Task: estimate the HSE06 (relaxed in HSE06) result for interstitial H in amorphous In-Ti oxide (In:Ti = 5:1) (mean over sites) (remark: a learned potential made the glass; probably too shallow; leaves out levels buried in the valence band, so may be too shallow).
Answer: filled Kohn-Sham level of H relative to the conduction band minimum (charge -1) -2.29 eV